First-principles data

At the r2SCAN meta-GGA level, Mg3PN3 (P63/mmc, no. 194) shows a shear modulus (Hill average) of 52.25 GPa, a Young's modulus (Hill average) of 134.7 GPa, an elastic constant C11 of 143.2 GPa, an elastic constant C12 of 86.68 GPa, an elastic constant C13 of 74.59 GPa and an elastic constant C33 of 207.8 GPa.